According to r2SCAN+rVV10, the band of the C-H stretch of CH3 bonded to N (3 modes per cell) at the reacting site after the step C-H* + Hf(NMe2)4 → C-Hf(NMe2)3* + HNMe2 on H-terminated diamond(111) (one H per surface C atom) (cell area 0.9 nm²) (remark: the product may have lower forms) has an average length of the stretching bonds of 1.090 angstrom and a longitudinal Cartesian force constant between the bonded atoms of 30.2 eV/Å². According to harmonic transition-state theory on RPBE//rev-vdW-DF2, the reaction Ru(chd)(CO)3* → Ru(CO)3* + chd* on Al-terminated RuAl(100) precovered with 4.3 C2H5 per nm² (1.61 nm² cell, chd: 1,3-cyclohexadiene) (remark: any barrier to entering the layer is left out; may be too fast, as any rise to the separated fragments isn't counted) has a common logarithm of the reaction probability per surface collision from the gas phase at 300 °C, layer blocking not included of -29.4. At the r2SCAN+rVV10 on r2SCAN geometries level, an excess Ga atom in non-crystalline TiO2 (Fermi energy at midgap) (remark: not checked against measurements; a learned potential made the glass) shows an equilibrium charge state of 3 e. According to HSE06, S on O's site in MgO [Fm-3m] (charge +3, spin 1/2, about C1 symmetry, nucleus: O with 6 Mg at 2.10 to 2.17 Å, 2.84 Å from the atom with the most spin) (remark: this charge is never the stable one) has a Fermi contact hyperfine coupling a_iso of ¹⁷O of -12.2 MHz, an A_dip(¹⁷O) (A∥ = A_iso + 2A_dip) of -14.2 MHz, a ¹⁷O quadrupole coupling constant of 1.55 MHz, a nuclear quadrupole coupling asymmetry η of 0.71, a Voronoi spin population of the atom of 0.085 electrons and a s-projected spin magnetization within the atom's PAW sphere of 0.002 electrons. At the r2SCAN level, cleavage on the (110) plane of AlN [F-43m] (cut between atomic planes 1.54 Å apart, with Al and N outermost on both sides) (remark: on a k-mesh that may miss the band edges) shows a calculated band-gap energy at an unrelaxed cleavage opening of 0.15 Å of 3.82 eV, a calculated band-gap energy at an unrelaxed cleavage opening of 0.3 Å of 3.71 eV, a calculated band-gap energy at an unrelaxed cleavage opening of 0.45 Å of 3.62 eV, a calculated band-gap energy at an unrelaxed cleavage opening of 0.52 Å of 3.58 eV, a calculated band-gap energy at an unrelaxed cleavage opening of 0.6 Å of 3.54 eV and a calculated band-gap energy at an unrelaxed cleavage opening of 0.8 Å of 3.44 eV. According to optB88-vdW on rev-vdW-DF2 geometries, an ordered monolayer of the phosphonic acid C7H9O3P (R-PO(OH)2 → RPO3H* + H*, R = benzyl, H* on a surface anion) on bare monoclinic ZrO2(-111) (4.51 molecules per nm², 2 per cell) (remark: not checked against measurements; a proton has passed between the heads, so the equation gives their average form) has a reaction energy per molecule relative to the uncoated surface and gas-phase molecules (negative = favorable) of -3.10 eV. According to r2SCAN+rVV10, a surface O atom (bonded to Ge, and to Ti of the adsorbate; level with the adsorbate-free surface's top heavy atom) beside the adsorbed product of the step O-H* + Ti(NMe2)4 → O-Ti(NMe2)3* + HNMe2 on Ge(100)-(2×1), with one OH and one H on each dimer, and every OH on the same side of the row (coverage 0.78 per nm²) (remark: the product may have lower forms) has a bond distance R(O–Ge) of 1.77 angstrom and a bond length between surface O and adsorbate Ti of 1.82 angstrom. At the HISS level, interstitial H near the interface of amorphous Y2O3 on amorphous SiO2 (5.6 Å into the amorphous Y2O3 from interface 2, bonded to 1 O + 1 Y at charge +1, bonded to 4 Y at charge -2) (remark: one site in one model; the H stays a proton, with its electrons on the stack's own atoms; its depth differs with its charge; the same calculation in HSE06 missed its lab check) shows a defect effective U parameter centered on charge state 0 of -2.16 eV and a defect effective U parameter centered on charge state -1 of 3.80 eV. According to LAK on r2SCAN geometries, an O atom (bonded to 2 In and 2 Zn; 2.96 Å from the defect) at an O vacancy holding one H (charge +1; as H on metal; the missing O was bonded to 2 In and 2 Zn; nearest metals Zn at 1.9 Å, In at 2.1 Å, In at 2.2 Å, Zn at 2.3 Å and Zn at 3.0 Å) in In-Zn-O in the amorphous phase (In:Zn at. ratio 1:1) (remark: such values missed their lab check; a learned potential made the glass; the sign means little, as η is near 1) has a ¹⁷O quadrupolar coupling constant C_Q of -3.18 MHz. According to DD-PBE0 on HSE06 geometries, Zn on Ga's site next to interstitial Li in beta-Ga2O3 [C2/m] (charge +2, spin 1, on the Ga site with 4 O at a mean 1.84 Å, about Cs symmetry, nucleus: O with 1 Li at 1.89 Å and 2 Ga at 1.89 to 2.02 Å, with the most spin, mean of 2 alike) has a Fermi contact hyperfine coupling a_iso of ¹⁷O of -37.0 MHz, an A_dip(¹⁷O) (A∥ = A_iso + 2A_dip) of -60.5 MHz, a ¹⁷O quadrupole coupling constant of -12.1 MHz and a Voronoi spin population of the atom of 0.786 electrons. At the PBEsol on HSE06 geometries level, the complex formed by a scandium atom occupying a hafnium lattice site and a hydrogen interstitial defect (Sc_{Hf}–H_{i}) in HZO (HfZrO4) [Pc, no. 7] (polar orthorhombic phase, Hf and Zr in alternate (001) planes, charge +1, spin 1/2, about C1 symmetry, nucleus: O with 1 Sc at 2.15 Å, 1 Hf at 2.26 Å and 1 Zr at 2.28 Å, with the most spin) shows a Fermi contact hyperfine coupling a_iso of ¹⁷O of -21.7 MHz, an A_dip(¹⁷O) (A∥ = A_iso + 2A_dip) of -81.5 MHz, a ¹⁷O quadrupole coupling constant of -8.30 MHz and a Voronoi spin population of the atom of 0.552 electrons. According to HSE06 on r2SCAN geometries, an O atom (bonded to 2 Ga and 2 Zn at 1.92 to 2.09 Å) in Ga-Zn-O in the amorphous phase (Ga:Zn at. ratio 1:1) (quenched structure 8, no defects) (remark: such values missed their lab check; a learned potential made the glass) has a ¹⁷O quadrupolar coupling constant C_Q of 3.30 MHz. According to r2SCAN+rVV10, a Ru atom (bonded to 8 C, and to Cu of the surface) of intact adsorbed RuCpEt(CO)2 on clean (111) surface of copper (areal coverage of 1.14 per square nanometer) has a minimum bond distance r_min(Ru–C) of 1.97 angstrom, a longest Ru–C bond of 2.38 angstrom, a Ru(adsorbate)-Cu(surface) bond distance of 3.01 angstrom and a height above the topmost non-hydrogen atom of the adsorbate-free surface of 2.6 angstrom. According to binary-encounter-Bethe (BEB) theory on G0W0 levels//ωB97X-D3(BJ), gaseous SiH3(OAc) (name: (acetato)silane) (remark: not checked against measurements) has a total electron-impact ionization cross section Q_ion(12 eV) of 0.0681 Å², a total electron-impact ionization cross section Q_ion(15 eV) of 0.921 Å², a total electron-impact ionization cross section Q_ion(20 eV) of 3.35 Å², a total electron-impact ionization cross section Q_ion(30 eV) of 7.25 Å², a total electron-impact ionization cross section Q_ion(50 eV) of 10.7 Å² and a total electron-impact ionization cross section Q_ion(70 eV) of 11.6 Å². According to r2SCAN+rVV10, the etch step *AlF2 + *O + HF(g) + HF(g) → *AlF2-F + *O-H + HF(g) (HF splitting its H-F bond over AlF2 and O, with a second HF as the proton's relay) on amorphous Al2O3 with 7.2 F per nm² (at a site with one Al that starts bonded to F at 1.65, F at 1.72, O at 1.79 and O at 1.82 Å, 1.11 nm² cell) (remark: not checked against measurements; a higher saddle may lie on the way; a lower path may exist; one patch of a glass that a learned potential made; one site of one small amorphous model; the barrier may be largely the molecule's release from another site; the surface is metastable, as it has a lower form) has an Ea (from the adsorbed state) of 0.96 eV, a ΔE‡ measured from the separated reactants of -1.03 eV and a reverse activation energy relative to the adsorbed products of 0.35 eV. At the HSE06 level, a zinc atom occupying a titanium lattice site (ZnTi) in anatase (titania) (spin-polarized, total moment 2 μB at charge state +2 and 1 μB at charge state +1) (remark: the same atoms are lower as another defect; such energies were too low in their lab check) shows an Eem^vert (e⁻ capture, initial q = +2) of 1.64 eV. At the r2SCAN ΔSCF level, the complex formed by an indium atom occupying a hafnium lattice site and an oxygen-site vacancy (InHf–VO) in monoclinic hafnium dioxide [P21/c, no. 14] (charge -3, on the O site with 3 Hf at 2.04 to 2.14 Å, atom: Hf with 6 O at 2.12 to 2.26 Å, 2.0 Å from the defect) (remark: such values missed their lab check, which had only other elements; the frozen core may make Hf's shifts 10 to 20% too large) shows a Hf 4f XPS chemical shift relative to the defect-free host of -2.17 eV, a Hf 4f BE shift due to initial-state effects, relative to the perfect lattice of -1.18 eV and a final-state contribution to the Hf 4f core-level shift relative to the perfect crystal of -0.99 eV. According to HSE06, a palladium interstitial defect (Pd_{i}) in hafnium orthosilicate (HfSiO4) [I41/amd, no. 141] (remark: a lower state may be missing; less sure for a partly filled d or f shell; the host's gap may be too narrow; this method missed its lab check) has a (3+/4+) charge transition level above the VBM of 0.41 eV, a (3+/4+) charge transition level below the CBM of 6.83 eV, a (2+/3+) charge transition level above the VBM of 1.14 eV, a (2+/3+) charge transition level below the CBM of 6.11 eV, a (+/2+) charge transition level above the VBM of 2.28 eV and a (+/2+) charge transition level below the CBM of 4.97 eV. According to r2SCAN, Ag2Ca [Imma, no. 74] (remark: not checked against measurements) has a Ca s-state weight in the summed PDOS at EF of 26 %, a PDOS_Ca-p(EF)/ΣPDOS(EF) of 6 %, a Ca d-state weight in the summed PDOS at EF of 13 %, an Ag s-state weight in the summed PDOS at EF of 28 %, a PDOS_Ag-p(EF)/ΣPDOS(EF) of 22 % and an Ag d-state weight in the summed PDOS at EF of 6 %. At the TASK on r2SCAN geometries level, hexagonal ZnO (P63mc) in which Sc substitutes for 1.39% of the Zn (dopant concentration 5.9×10²⁰ cm⁻³) (regularly spaced neutral dopants, constrained to the pristine r2SCAN cell, no SO coupling) (remark: the same calculation in HSE06 missed its lab check) shows a c-axis optical effective mass of the undoped host at the same electron density in the rigid-band approximation of 0.386 m_0 and a m_opt,⊥c (undoped host, RBA, matched electron concentration) of 0.404 m_0. At the r2SCAN+rVV10 level, a w-AlN(0001) capacitor (Al(111) electrodes, shorted, V = 0) (8 cation planes thick, fcc Al strained to fit the film, abrupt single-domain model, polarized from bottom to top, with one N vacancy in the layer of cation plane 2 from the bottom, one per 58 Å², neutral cell, planes counted from the interface that the polarization points away from) (remark: not checked against measurements; an electrode reconstructed) shows a mean Bader charge per cation in cation plane 1 of 2.37 e, a mean Bader charge per cation in cation plane 2 of 2.19 e, a mean Bader charge per cation in cation plane 3 of 2.40 e, a mean Bader charge per cation in cation plane 4 of 2.40 e, a mean Bader charge per cation in cation plane 5 of 2.40 e and a mean Bader charge per cation in cation plane 6 of 2.40 e. At the r2SCAN+rVV10 level, the etch step F2(g) → 2 F (together on the site's own Sn), with the surface's Si-Sn parted, and Si-F formed, and Sn-F parted (the first reaction of F2 near the Sn-Si dimer bond of (*Si)2(*SiF)SnF; Sn in place of the reacting Si atom) on (2×1) Si(100) with one fluorine atom chemisorbed on each atom of the surface dimers (1.18 nm² surface cell) shows a zero-point energy term in the adsorption energy of the pre-reaction complex of 0.02 eV and a ΔE_ZPE for forming the product from the separated reactants of 0.03 eV. At the r2SCAN level, a Ga atom (neighbours O at 1.91, 1.96, 1.98 and 2.05 Å; H at 1.58 Å; nearest metal Ga at 2.91 Å; 1.58 Å from the defect) at an O vacancy with one H 2.2 Å away (charge -1; as H on metal; the missing O was bonded to 3 Ga; the metals nearest to the vacant site are Ga at 1.5 Å, Ga at 1.6 Å, Ga at 2.2 Å, In at 3.2 Å and Ga at 3.4 Å) in In-Ga-O in the amorphous phase (In:Ga at. ratio 1:5) (remark: such values missed their lab check; a learned potential made the glass; metals trap two of the electrons, and in HSE06 such forms are almost never as stable as charge +1) shows a ⁷¹Ga C_Q of -26.1 MHz and an asymmetry parameter of the nuclear quadrupole interaction of 0.54. According to HISS + transition-state theory with a kT/h prefactor, an O vacancy near the interface of HfO2 on GaN(0001) (3.0 Å into the amorphous HfO2 from interface 1, the Ga face, (0001), of GaN against HfO2, total charge +1, reaction: H in the O vacancy → the vacancy + H on a nearby anion) (remark: one path at one site in one model; not checked against measurements) has a base-10 logarithm of the zero-point-corrected forward rate in s⁻¹ at 125 °C of -27.5 and a base-10 logarithm of the zero-point-corrected forward rate in s⁻¹ at 400 °C of -10.7. According to transition-state theory on PBEsol with r2SCAN+rVV10's prefactor, a single indium atom on the (111) face of gold (remark: the same calculation in r2SCAN+rVV10 missed its lab check on barriers; only a scale, as the barrier is under 3 kT) has a single-path hopping rate in the most favourable direction at 25 °C of 7.5e+10 s⁻¹, a single-path hopping rate in the most favourable direction at 100 °C of 1.3e+11 s⁻¹, a single-path hopping rate in the most favourable direction at 250 °C of 2.3e+11 s⁻¹ and a single-path hopping rate in the most favourable direction at 400 °C of 3.3e+11 s⁻¹. At the r2SCAN+rVV10 level, (001)-oriented polar orthorhombic Hf0.5Zr0.5O2 (space group Pca2_1) between short-circuited titanium-terminated TiN(111) electrodes (8 cation planes thick, ordered alloy, rock-salt TiN strained to fit the film, abrupt single-domain model, polarization counted from cubic fluorite, with Hf in place of all the outermost cations at its top interface, polarized toward the top interface, at the interface that the polarization points away from) (remark: not checked against measurements) shows a number of contacts from film O to electrode Ti, normalized by interface area of 22.7 per nm², a min. contact length (film O to electrode Ti) of 2.07 angstrom, an average O–Ti contact length (O in the film, Ti in the electrode) of 2.16 angstrom, a number of contacts from film Zr to electrode Ti, normalized by interface area of 13.9 per nm², a min. contact length (film Zr to electrode Ti) of 2.91 angstrom and an average Zr–Ti contact length (Zr in the film, Ti in the electrode) of 3.47 angstrom. At the HSE06 on r2SCAN geometries level, an O atom (bonded to 3 In and 2 Zn; to 3 In and 1 Zn without the defect; 3.70 Å from the defect) at an O vacancy holding one H (charge -1; as H on metal; the missing O was bonded to 2 In and 1 Ga; nearest metals In at 2.0 Å, Ga at 2.2 Å, In at 2.3 Å, In at 3.4 Å and Ga at 3.6 Å) in amorphous InGaZnO_x (In/Ga/Zn molar ratio 3/1/1) (remark: such values missed their lab check; a learned potential made the glass; metals trap two of the electrons, and in HSE06 such forms are almost never as stable as charge +1) shows a ¹⁷O quadrupolar coupling constant C_Q of -2.42 MHz. At the ωB97M-V/SMD//B3LYP-D4 level, SiF3(CH2SiH3) + NH2OH → SiH3(CH3) + SiF3(ONH2) (in water) (undissociated solutes at 1 mol L⁻¹ in pure water, no explicit solvent molecules) (remark: checked against only a few measurements) shows a Gibbs free energy of reaction at 25 °C of -63.6 kJ mol⁻¹ and a ΔE_elec of reaction of -62.0 kJ mol⁻¹. At the ωB97M-V//ωB97X-D3(BJ) level, the gas-phase reaction SiHCl(NH2)2 + NH3 → SiH(NH2)3 + HCl (remark: this method missed its lab check on activation energies) shows an enthalpy of the singlet transition state for step 2 of 2 relative to the separated reactants at 298 K of 9.5 kJ mol⁻¹. According to HSE06 ΔSCF on r2SCAN+rVV10 geometries, an O atom (in C3H9O4Si; bonded to H and O; donating an H bond to O) of the adsorbed product of the step O-SiHMe(OEt)* + O3 → O-SiMe(OEt)(OOOH)* (earlier: SiHMe(OEt)2 binds at O-H and loses OEt as EtOH) on α-cristobalite SiO2(101) surface with 4.9 single silanol groups per nm² (areal coverage of 0.61 per square nanometer) (remark: its lab check passed, but had no case like this; the product may have lower forms; less sure, as electrons probably drifted into a level that the hole pulls down) has an O 1s binding energy (referenced to the vacuum level of the adsorbate-free surface, calibrated to one measured line) of 539.78 eV and an O 1s core-level shift with respect to the substrate line of 1.83 eV. According to RPBE//rev-vdW-DF2, H2O* → OH* + H* on Ru(0001) with 3.1 Me-amd per nm² (1.59 nm² cell, Me-amd: N,N'-dimethylacetamidinate) (remark: any barrier to entering the layer is left out) has an ETS relative to the gas-phase reactant of 0.62 eV. At the HSE06 level, the complex formed by a tin atom occupying a gallium lattice site and a hydrogen interstitial defect (Sn_{Ga}–H_{i}) in α-gallium(III) nitride (spin magnetic moments of 1 and 0 μB in charge states +1 and 0, respectively, metastable in charge state 0) (remark: one charge is never the lowest (negative U); such values missed their lab check) shows a Franck–Condon energy EFC in final charge state +1, from the ground-state geometry of initial charge state 0 of 0.80 eV, an electron–phonon coupling strength (Huang–Rhys factor) in charge state +1, from the geometry of charge state 0 of 20, an effective phonon energy at charge +1, +1/0 configuration coordinate of 35 meV, a Franck–Condon energy EFC in final charge state 0, from the ground-state geometry of initial charge state +1 of 0.83 eV, an electron–phonon coupling strength (Huang–Rhys factor) in charge state 0, from the geometry of charge state +1 of 20 and an effective phonon energy at charge 0, +1/0 configuration coordinate of 37 meV.